{"compound": "near-interfacial V_O defect with one H atom added, a-SiO₂ on a-InGaZnO₄", "system": "2.2 Å into the a-InGaZnO₄ from interface 1", "method": "HSE", "remark": "one site in one model; the passivant doesn't stay bonded at the defect; includes a wider rearrangement of the stack; its depth differs with its charge; not checked against measurements", "binding energy Eb referenced to an isolated H atom, positive for a bound state, for the Fermi level at the conduction band minimum of amorphous InGaZnO₄ [eV]": 2.99}
{"compound": "germanium on the gallium site with added hydrogen near the interface of a-Al₂O₃ on a-InGaZnO₄", "system": "2.2 Å into the a-InGaZnO₄ from interface 1", "method": "HSE", "remark": "one site in one model; not checked against measurements", "binding energy of H relative to a free H atom (positive if bound), Fermi level at the VBM of amorphous InGaZnO₄ [eV]": 5.65, "detachment energy of hydrogen as a free atom when the Fermi level lies at midgap of amorphous InGaZnO₄ [eV]": 4.34, "binding energy Eb referenced to an isolated H atom, positive for a bound state, for the Fermi level at the conduction band minimum of amorphous InGaZnO₄ [eV]": 3.03}
{"compound": "C on Si's site with added H near the interface of SiO2 on the polar faces of 4H-SiC", "system": "0.8 Å into the 4H-SiC from interface 1, the Si face, (0001), of 4H-SiC against SiO2", "method": "HSE", "remark": "one site in one model; the passivant doesn't stay bonded at the defect; not checked against measurements", "H binding energy at fixed charge state q = 0 (free-atom reference, positive = bound) [eV]": 2.48, "H removal energy referenced to the free atom at EF = (Ec + Ev)/2 of 4H-SiC (positive if bound) [eV]": 2.48}
{"compound": "B_Si + H near the SiO₂/Si(001) interface", "system": "Si side of interface 1, d = 3.7 Å", "method": "HSE", "remark": "one site in one model; the passivant doesn't stay bonded at the defect; its depth differs with its charge; not checked against measurements", "H binding energy at fixed charge state q = -1 (free-atom reference, positive = bound) [eV]": 1.06}
{"compound": "Ga dangling bond (backed by three N) with added H near the interface of SiO2 on the polar faces of Al0.25Ga0.75N", "system": "0.5 Å from interface 1 on the Al₀.₂₅Ga₀.₇₅N side, metal-face Al₀.₂₅Ga₀.₇₅N(0001) in contact with SiO₂", "method": "r²SCAN", "remark": "one site in one model; a lower structure may be missing; not checked against measurements", "H binding energy at fixed charge state q = 0 (free-atom reference, positive = bound) [eV]": 3.35, "binding energy relative to an isolated H atom with the Fermi level at midgap of Al₀.₂₅Ga₀.₇₅N (positive = bound) [eV]": 2.35, "energy released on binding a free H atom with the Fermi level at the bottom of the Al₀.₂₅Ga₀.₇₅N conduction band [eV]": 3.35}
{"compound": "an O vacancy with added H near the interface of amorphous HfO2 on amorphous InGaZnO4", "system": "1.0 Å into the amorphous InGaZnO4 from interface 1", "method": "HSE", "remark": "one site in one model; the passivant doesn't stay bonded at the defect; includes a wider rearrangement of the stack; its depth differs with its charge; not checked against measurements", "H binding energy at fixed charge state q = +1 (free-atom reference, positive = bound) [eV]": 3.65}
{"compound": "N on Si's site with added H near the interface of pseudomorphic Si0.75Ge0.25 on Si(001)", "system": "3.7 Å into the Si from interface 1", "method": "HSE", "remark": "one site in one model; not checked against measurements", "H binding energy at fixed charge state q = 0 (free-atom reference, positive = bound) [eV]": 2.93, "binding energy of H in the p-type limit (EF at the Si₀.₇₅Ge₀.₂₅ VBM, free-atom reference, positive if bound) [eV]": 2.76, "binding energy relative to an isolated H atom with the Fermi level at midgap of Si₀.₇₅Ge₀.₂₅ (positive = bound) [eV]": 2.93, "energy released on binding a free H atom with the Fermi level at the bottom of the Si₀.₇₅Ge₀.₂₅ conduction band [eV]": 2.64}
{"compound": "a Ga vacancy with added H near the interface of amorphous HfO2 on amorphous InGa3Zn2O8", "system": "3.0 Å into the amorphous InGa3Zn2O8 from interface 1", "method": "r²SCAN", "remark": "one site in one model; includes a wider rearrangement of the stack; not checked against measurements", "H binding energy at fixed charge state q = 0 (free-atom reference, positive = bound) [eV]": 3.77, "H binding energy at fixed charge state q = -1 (free-atom reference, positive = bound) [eV]": 3.73, "binding energy Eb referenced to an isolated H atom, positive for a bound state, for the Fermi level at the conduction band minimum of amorphous InGa₃Zn₂O₈ [eV]": 3.90}